[HISS] CuGeSbTe (space group No. 160), shear strain of +2.4% between the [0001] and [112̄0] directions: calculated VBM–CBM gap = 0.00 eV
[HSE06] Li₂AgPS₄ (space group No. 121): calculated VBM–CBM gap = 3.24 eV
[r²SCAN+rVV10] Sc2RhZn (space group P4/mmm): calculated VBM–CBM gap = 0.00 eV
[PBEsol] WTiSi₂O₈ (space group No. 44): calculated VBM–CBM gap = 0.00 eV
[PBEsol] PtFe₂ (space group No. 227): calculated VBM–CBM gap = 0.00 eV
[HISS+SOC] AcLaLi₄K₂As₄ (space group No. 12), +1% equibiaxial strain in (001): calculated VBM–CBM gap = 1.60 eV
[ωB97X] Al₂SrTe₄ (space group No. 97), -2.25% equibiaxial strain in (001): calculated VBM–CBM gap = 6.33 eV
[r2SCAN] TlRuSr₂O₆ (space group No. 225) (remark: not the ground state): calculated VBM–CBM gap = 0.59 eV